We ran ωB97X-D3(BJ) on gaseous MoCl3Br2⁺ (singlet, cation of: dibromotrichloromolybdenum) (remark: a ground state's spin is unsure) and found that its ∠(Br–Mo–Cl)_max is 137 degrees, its smallest Cl–Mo–Cl bond angle is 87 degrees and its widest angle at molybdenum between two Mo–Cl bonds is 161 degrees.